DFT results

## clean Ru(0001) compared with amorphous Ta2O5 with an OH density of 4.7 nm⁻², initial uptake of bis(ethylcyclopentadienyl)ruthenium with no inhibitor, precursor gas at 10 Pa
transition-state theory on r²SCAN+rVV10 (no better than guessing on published processes) results
remark: this method missed its lab check on sticking probabilities; first steps on ideal surfaces, not a film's selectivity; one patch of a glass that a learned potential made; the slab has a lower form; this approach missed its lab check on selectivity; uptake on Ru(0001) may be too high
log10[uptake rate on Ru(0001) / uptake rate on Ta2O5] at 250 °C: 8.6
log10[uptake rate on Ru(0001) / uptake rate on Ta2O5] at 350 °C: 8.0